Q: What does r2SCAN meta-GGA give for Ni2ScSi (P6_3/mmc)?
A: The net spin moment is 0.00 Bohr magnetons per atom.

Task: estimate the r2SCAN meta-GGA result for AgOsMg2 (Fm-3m).
Answer: shear elastic modulus 46 GPa and elastic modulus (E) 122 GPa